First-principles data

GW (G0W0@PBE) predicts that cubic zirconia (Fm-3m) has a theoretical E_g of 4.73 eV. Experiment gives it a band gap of 5.8 eV (cubic fluorite, indirect).
DFT-HSE06 gives ZnCdO2 (P4mm) (with the lattice vectors of CdSnO2) a theoretical E_g of 0.00 eV.
AM05 gives Zn2SSe (P3m1) (+3% (0001) biaxial strain, out-of-plane dimension fixed) a theoretical E_g of 1.56 eV.
DFT (LDA) predicts that ZrHfSe3Te (P3m1) (+1% (0001) biaxial strain) has a theoretical E_g of 0.00 eV.
DFT-r2SCAN gives ZnAg6Si (Pmm2) (+2.25% (001) biaxial strain) a theoretical E_g of 0.00 eV.
DFT (LDA) predicts that ReWO6 (P4/mmm) (at 3 GPa) has a theoretical E_g of 0.00 eV.
r2SCAN+D4 gives wurtzite MgO (P63mc) a theoretical E_g of 4.12 eV. When MgO (rock-salt, Fm-3m) is measured, the band gap is 7.8 eV (approximate).
PBE+D3 predicts that B2PN (P-4m2) (-2.4% (001) biaxial strain, out-of-plane dimension fixed) has a theoretical E_g of 0.49 eV.
DFT-HSE06 gives CdGe2SnO5 (P3m1) a theoretical E_g of 0.00 eV.
WC predicts that NiFe3Li4O8 (R-3m) (-3.6% (0001) biaxial strain) has a theoretical E_g of 0.00 eV.
DFT (LDA) predicts that GaScN2 (R-3m) (with the lattice vectors of ScAlN2) has a theoretical E_g of 1.24 eV.
DFT-PBE gives TiTaW2N4 (P3m1) a theoretical E_g of 0.00 eV.
DFT-PBEsol gives BiAlSr2O6 (Fm-3m) a theoretical E_g of 0.25 eV.
GW (G0W0@PBE) gives zinc-blende ZnS (+2.4% (001) biaxial strain, out-of-plane dimension fixed) a theoretical E_g of 3.06 eV. Experiment gives unstrained ZnS (β, F-43m) a band gap of 3.6 eV (0 K).
DFT-PBE predicts that MoWN2 (P3m1) (+1.5% (0001) biaxial strain) has a theoretical E_g of 0.00 eV.
DFT-HSE06 gives GaScO3 (R3c) a theoretical E_g of 5.72 eV.
DFT-HSE06 gives lithium chloride (Pm-3m) a theoretical E_g of 5.62 eV. In experiments on LiCl (NaCl structure, Fm-3m), the band gap is 9.5 eV (approximate value).
DFT-HSE06 predicts that AlCdS2Cl (P2/m) has a theoretical E_g of 2.50 eV.
PBE0 predicts that InGaAs2 (P3m1) (remark: doubtful: the run may have ended in a false, metastable or unconverged electronic or spin state) has a theoretical E_g of 0.00 eV. When Ga0.5In0.5As (alloy) is measured, the band gap is 0.8 eV (polycrystal, 100 K, direct, n = 5e16 to 2.5e18 cm-3, photoconductivity).
r2SCAN+rVV10 gives Cd3S2Se (P3m1) (+1.5% (0001) biaxial strain) a theoretical E_g of 1.08 eV.
DFT-PBE gives AlGaInSb3 (Cm) (remark: doubtful: the gap is so narrow that the bands may be crossed or inverted) a theoretical E_g of 0.03 eV.
HSEsol predicts that B4N3P (P-6m2) has a theoretical E_g of 0.39 eV.
DFT-PBEsol predicts that NbScBa2O6 (P4/mmm) (under uniaxial strain of -0.5% in the [110] direction) has a theoretical E_g of 0.50 eV.
GFN1-xTB (tight binding) gives AlB5N6 (P-62m) (at 0.5 GPa) a theoretical E_g of 2.25 eV.
HSE06@PBE gives AlBNP (P-6m2) (-0.75% (0001) biaxial strain) a theoretical E_g of 1.17 eV.
HSE06@PBE gives aluminum thiophosphate (I222) a theoretical E_g of 3.38 eV.
PBE+D3(BJ) predicts that AlGaSb2 (Pmc21) (+3.6% shear, axes [100] and [010]) has a theoretical E_g of 0.24 eV.
DFT-PBEsol gives AgNi4Er (F-43m) a theoretical E_g of 0.00 eV.
DFT-PBEsol predicts that CrMoN2 (Pmm2) (-1.5% biaxial strain in the (001) plane, other dimensions held) has a theoretical E_g of 0.00 eV.
DFT-r2SCAN predicts that AlBNAs (R3m) (-2.25% (0001) biaxial strain, out-of-plane dimension fixed) has a theoretical E_g of 0.26 eV.
GW (G0W0@PBEsol) gives 3R-tungsten disulfide (R3m) (at 1 GPa) a theoretical E_g of 1.20 eV. Experimentally, WS2 (3R, R3m) at ambient pressure has an optical gap of 2.07 eV.
DFT-r2SCAN gives InGa3As3Bi (Amm2) (at 3 GPa) a theoretical E_g of 0.00 eV.